Calculated properties

Crystal  Space group  System  experiment  Theory  Result
hexagonal RbZnSb  P63/mmc  -  -  r2SCAN+rVV10  density 4.59 g/cm3; E_hull (compound itself excluded from the hull) -95 meV/atom; E_coh 2.26 eV per atom
tetragonal ScMo  P4/nmm  -  -  r2SCAN  density 5.99 g/cm3; E_coh 4.81 eV per atom; DOS at EF 0.682 per eV per atom
BaZnTi2N4  P6322  -  -  r2SCAN  density 4.36 g/cm3; E_hull (compound itself excluded from the hull) 16 meV/atom; E_coh 5.28 eV per atom
tetragonal ScMn4Si2  P42/mnm  -  -  r2SCAN  density 5.22 g/cm3; E_hull (compound itself excluded from the hull) 34 meV/atom; E_coh 4.17 eV per atom; DOS at EF 0.60 per eV per atom
orthorhombic Ca2Pd2O5  Pnma  -  -  r2SCAN  density 5.36 g/cm3; E_hull (compound itself excluded from the hull) 78 meV/atom; E_coh 4.70 eV per atom
hexagonal Au2RuSe3  P63/mmc  -  -  r2SCAN+rVV10  density 9.73 g/cm3; E_hull (compound itself excluded from the hull) 341 meV/atom; E_coh 3.70 eV per atom; DOS at EF 0.68 per eV per atom
triclinic Ba3RhAs3  P-1  without spin polarization  -  r2SCAN  density 6.03 g/cm3; E_coh 3.92 eV per atom; DOS at EF 0.296 per eV per atom
Y3Fe5O12  Ia-3d  -  density = 5.188 g/cm³ (garnet, cubic, 293 K, X-ray)  r2SCAN+U  density 5.15 g/cm3; E_hull (compound itself excluded from the hull) -4 meV/atom
orthorhombic BiCr2O5  P212121  -  -  r2SCAN  density 6.92 g/cm3; E_hull (compound itself excluded from the hull) 71 meV/atom; E_coh 4.88 eV per atom
rhombohedral Sn2NbSiS6  R-3m  -  -  r2SCAN+rVV10  density 4.07 g/cm3; E_hull (compound itself excluded from the hull) 174 meV/atom; E_coh 4.34 eV per atom; DOS at EF 0.24 per eV per atom
orthorhombic Y2SnSe4  Pmm2  -  -  r2SCAN+rVV10  density 5.05 g/cm3; E_hull (compound itself excluded from the hull) 79 meV/atom; E_coh 4.90 eV per atom
triclinic InWO3  P-1  -  -  r2SCAN+rVV10  density 8.59 g/cm3; E_hull (compound itself excluded from the hull) 13 meV/atom; E_coh 5.83 eV per atom